Simulation summary

Compound & Case & Method & Remark & Stable charge with the Fermi level at the VBM of 4H-SiC [e] & Stable charge with the Fermi level at the CBM of 4H-SiC [e] \\
\hline
Si dangling bond back-bonded to three C atoms near the interface of SiO$_2$ on the polar (0001) and (000-1) faces of 4H-SiC & depth 0.8 Å in the 4H-SiC, SiO$_2$ on Si-face (0001), interface 1 & r2SCAN meta-GGA & one site in one model; shallow levels aren't counted & 1 & 0.00 \\
interstitial hydrogen near the 4H-SiC(0001)/Al$_2$O$_3$ interface & 2.5 Å into the 4H-SiC from interface 1, the Si face, (0001), of 4H-SiC against Al2O3, bonded to 1 C + 1 Si at charge +1, bonded to 3 Si at charge -1 & TASK & one site in one model; shallow levels aren't counted; its depth differs with its charge & 1 & -1 \\